formula & symmetry & system & theory & remark & result \\
\hline
triclinic CaTiPbO₅ & P1̄, #2 & - & HSE06 & - & theoretical band gap 2.6 eV \\
(010)-oriented orthorhombic Ca₂PtAu surface & Amm2, #38 & 3.9 Å thick film & LDA & - & work function 2.8 eV \\
monoclinic V₂CdBr₆ & C2/m, #12 & - & HSE12 & not the ground state & theoretical band gap 3.8 eV \\
cubic La₂Ir₂O₇ & Fd3̄m, #227 & O-site F (F_O) (next to 4 La), 1/28 substitution & r²SCAN & - & lattice constant a 10.50 Å; mean distance from the doped site to its 4 nearest neighbours 2.333 Å; change in volume per atom 0.259 % \\
trigonal Nb₄W₃C₃N₄ & P3m1, #156 & - & WC & - & density of states within about 0.4 eV of the Fermi level 0.197 states/eV per atom \\
MgPt2Ga & P63/mmc & (10-10) surface, 11.0 Å film & rev-vdW-DF2 & - & work function 4.7 eV \\
orthorhombic TiNb₂WAl₁₂ & Cmm2, #35 & neutral Ti antisite on the Al site (Ti_Al) (next to 8 Al, 2 Ti and 2 W), calculated in a cell of 48 atoms & HSE06 & - & density of states within about 0.4 eV of the Fermi level 0.158 states/eV per atom \\
orthorhombic Co₅Ni₆Cu & Cmmm, #65 & Co-site Fe (Fe_Co) (site 2 of 3), 1/15 substitution & r²SCAN & - & lattice constant a 3.509 Å; lattice constant b 10.31 Å; lattice constant c 7.114 Å; mean distance from the doped site to its 12 nearest neighbours 2.478 Å; change in volume per atom 0.319 % \\
orthorhombic K₂PtSb₂ & Cmcm, #63 & - & r2SCAN+rVV10 & - & theoretical smallest direct gap 0.437 eV \\
monoclinic Na₃LiH₄Se₄ & P2, #3 & - & GGA-PBEsol & - & bulk modulus 13 GPa \\
orthorhombic BaAu₂SiSe₄ & I222, #23 & - & PBEsol+D3(BJ) & doubtful: it includes the strain energy of another functional's geometry & energy of formation -0.6 eV/atom \\
trigonal Mn₉Si₂Ge & P3̄m1, #164 & - & GGA-PBEsol & - & density of states within about 0.4 eV of the Fermi level 1.128 states/eV per atom; spin polarisation near the Fermi level 51.52 %; shear modulus (Hill average) 77.02 GPa; Young's modulus (Hill average) 208.0 GPa; largest spin moment on one atom 1.633 μB; energy of mixing from Mn3Ge and Mn3Si in the Pm-3m structure 2.045 meV/atom \\
LiNbO3-type zinc metatitanate & R3c, #161 & Zn-site Cr (Cr_Zn), 1/8 substitution & r²SCAN & - & substitution energy -0.6 eV \\
FrLi2AgS2 & C2/m & - & rSCAN & - & energy of formation -0.9 eV/atom \\
hafnon (hafnium orthosilicate) & - & Hf-site Au (Au_Hf), 1/8 substitution & GGA-PBEsol & - & substitution energy 14.2 eV \\
Ca3FeN3 & Cmcm & - & vdW-DF-cx & - & density of states within about 0.4 eV of the Fermi level 0.463 states/eV per atom; spin polarisation near the Fermi level 0.35 %; largest spin moment on one atom 1.529 μB \\
cubic VMnRuCo & F4̄3m, #216 & - & TM & doubtful: it includes the strain energy of another functional's geometry & energy of formation -0.1 eV/atom \\
rhombohedral cadmium(II) sulfide (CdS) & R3m, #160 & neutral H in an interstitial position (Hᵢ), 24-atom host supercell, S-rich regime & LDA & doubtful: it includes the strain energy of another functional's geometry & defect formation energy 1.5 eV \\
orthorhombic La₄Ga₃Tl & Pmm2, #25 & - & r²SCAN & - & density of states within about 0.4 eV of the Fermi level 0.903 states/eV per atom \\
wolframite-type iron(III) vanadate & - & - & PBEsol+U & not the ground state & mean electron mass 1.47 m_e \\
(010)-oriented monoclinic TiNiCu₂ surface & P2₁/m, #11 & 3.8 Å thick film & GGA-PBEsol & - & density of states within about 0.2 eV of the Fermi level 0.680 states/eV per atom \\
hexagonal BaHf₃N₄ & P6₃/mmc, #194 & - & optPBE-vdW & - & density of states within about 0.4 eV of the Fermi level 0.271 states/eV per atom \\
tetragonal TiPd₅Si & P4/mmm, #123 & - & GGA-PBEsol & - & density of states within about 0.4 eV of the Fermi level 0.537 states/eV per atom \\
trigonal Sc₃AgZn₈ & P3m1, #156 & - & HSE06 & doubtful & energy of mixing from ScZn2 and AgZn2 in the P63/mmc structure -28.96 meV/atom \\
(110)-oriented tetragonal Zr₅RuCo₄ surface & P4/mmm, #123 & 4.5 Å thick film & r2SCAN+rVV10 & doubtful & spin polarisation near the Fermi level -24.27 % \\
rhombohedral caesium tribromide (CsBr₃) & R3̄m, #166 & (112̄0) surface, 12.8 Å thick film & HSE06 & - & theoretical smallest direct gap 3.237 eV \\
(101̄0)-oriented hexagonal Nb₂Ni₃Si surface & P6₃/mmc, #194 & 4.2 Å thick film & LDA & doubtful: it includes the strain energy of another functional's geometry & surface energy 2.8 J/m2 \\
rhombohedral Ti₃CrC₄ & R3̄m, #166 & Ti-site Mo (Mo_Ti) (site 2 of 2), 1/12 substitution & r²SCAN & doubtful & density of states within about 0.4 eV of the Fermi level 0.359 states/eV per atom; spin polarisation near the Fermi level 46.57 %; net spin moment of the cell 7.435 μB; largest spin moment on one atom 1.923 μB \\
(001)-oriented tetragonal IrPt₈ surface & I4/mmm, #139 & 3.9 Å thick film & r²SCAN & - & work function 5.8 eV \\
(010)-oriented monoclinic Y₂Rh₂Zn surface & C2/c, #15 & 10.6 Å thick film & SG4 & doubtful: it includes the strain energy of another functional's geometry & surface energy 1.6 J/m2 \\
tetragonal Sc₂V₂GeSi & P4mm, #99 & - & MGGAC & - & density of states within about 0.4 eV of the Fermi level 0.630 states/eV per atom; spin polarisation near the Fermi level 11.22 %; largest spin moment on one atom 0.241 μB \\
Cu₈Al & - & thin film exposing the (100) face, around 8 Å thick, {110} surface in the parent cubic setting, substitutional Ni on the outermost Cu sites & LDA & doubtful & density of states within about 0.2 eV of the Fermi level 0.791 states/eV per atom \\